Computed values

| Compound | Case | Method | Remark | Coating-induced spin moment change of the ferromagnetic slab [μB per molecule] |
|---|---|---|---|---|
| (0001) face of bare cobalt | ordered monolayer of the phosphonic acid C4H11O3P (R-PO(OH)2 → RPO3* + H2, R = butyl), coverage 3.17 molecules nm⁻², 1 per surface cell | rev-vdW-DF2 | not checked against measurements; uncertain by about 0.2 μB | 0.3 |